Calculated properties

Compound, Symmetry, experiment, Theory, Result
PbZrO3 (lead zirconate), "P21/c, monoclinic", PbZrO3 (Pbam): bulk modulus = 102 GPa, r2SCAN, computed volume deformation potential of the minimum direct band gap -0.78 eV; bulk modulus of elasticity 90.3 GPa
Cs3PbCo2F9, "P-3m1, trigonal", -, r²SCAN+U, mean net atomic charge of Cs from Bader analysis 0.91 e; mean net atomic charge of Pb from Bader analysis 1.58 e; mean net atomic charge of Co from Bader analysis 1.54 e; mean net atomic charge of F from Bader analysis -0.82 e
C14H15ClCuN2O7, "P-1, triclinic", -, r²SCAN+rVV10, magnetization M 0.03 μ_B/atom
NiSbSe, "Pmn21, orthorhombic", -, r2SCAN, logarithmic derivative of the magnetic moment with respect to volume 9.07; bulk modulus of elasticity 93.1 GPa
MnRhPdSn, "I-4m2, tetragonal", -, r2SCAN, n(Sn 5s) per atom summed over filled states 1.4; E_F-referenced center of mass of the occupied Sn 5s partial DOS -8.70 eV; n(Sn 5p) per atom summed over filled states 2.9; E_F-referenced center of mass of the occupied Sn 5p partial DOS -4.25 eV
CuInBr4, "P-42c, tetragonal", -, r²SCAN+rVV10, occupied Br 4p band center relative to the valence band maximum -3.24 eV
LiBaBS3, "P21/c, monoclinic", -, r2SCAN, shear elastic modulus 18.7 GPa; Young modulus 48.1 GPa; Poisson's ratio 0.29; crystal density 3.21 g/cm3; bulk modulus of elasticity 36.9 GPa; universal elastic anisotropy index 0.58
SrCa3Ni, "Pm-3m, cubic", -, r2SCAN, imaginary dielectric function ε_2 (interband only) at 0.5 eV 36; imaginary dielectric function ε_2 (interband only) at 0.75 eV 25; imaginary dielectric function ε_2 (interband only) at 1 eV 24; imaginary dielectric function ε_2 (interband only) at 1.25 eV 23; imaginary dielectric function ε_2 (interband only) at 1.5 eV 17; imaginary dielectric function ε_2 (interband only) at 2 eV 8.5
NbVNi2, P4/mmm, -, r2SCAN, highest spin moment in any atom-centred sphere 0.72 μ_B
C16H13NO7Zn, "P-1, triclinic", -, r²SCAN+rVV10, absolute value of the nuclear quadrupole coupling constant of zinc 17.8 MHz; highest pure quadrupole resonance frequency of zinc 5.20 MHz
Tl2CdMoF6, "Fm-3m, cubic", -, r²SCAN+U, wavelength of the reflectance dip 460 nm; reflectance at the dip 2 %
SrNb8O14, "Pbam, orthorhombic", -, r²SCAN shifted to the HSE06 gap, index of refraction for a-polarized light (589 nm) 3.20; refractive index for 589 nm light polarised parallel to the b-axis 3.08; index of refraction for c-polarized light (589 nm) 3.35
TlPbGaS3, "Cmcm, orthorhombic", -, r²SCAN+rVV10, first-neighbor distance r(Ga–S) 2.24 Å; first-neighbor distance r(Pb–S) 2.94 Å; first-neighbor distance r(Tl–S) 3.22 Å
SrPd3Be2, "P6/mmm, hexagonal", -, r2SCAN, imaginary dielectric function ε_2 (interband only) at 0.5 eV 39; imaginary dielectric function ε_2 (interband only) at 0.75 eV 12; imaginary dielectric function ε_2 (interband only) at 1 eV 19; imaginary dielectric function ε_2 (interband only) at 1.25 eV 17; imaginary dielectric function ε_2 (interband only) at 1.5 eV 22; imaginary dielectric function ε_2 (interband only) at 2 eV 18
Na4Au2BiP, "Amm2, orthorhombic", -, r2SCAN, first-neighbor distance r(Au–P) 2.39 Å; first-neighbor distance r(Au–Bi) 2.78 Å; first-neighbor distance r(Na–P) 3.04 Å; first-neighbor distance r(Na–Bi) 3.10 Å
InGaF4, "Cmcm, orthorhombic", -, r2SCAN, computed minimum direct band gap 3.53 eV